First-principles data

Ta (Im-3m), Ga on Ta's site at the 1/2⟨111⟩ screw dislocation, Burgers vector 1/2⟨111⟩, line along ⟨111⟩, one defect per 8.5 Å of line; GGA-PBEsol; shortest bond length of Ga at the dislocation core: 2.74 angstrom; Löwdin atomic charge of Ga at the dislocation core: -0.78 e; core-centre distance of the minimum-energy site: 3.0 angstrom; excess Voronoi volume of its most stable site in the clean dislocation core: 0.6 %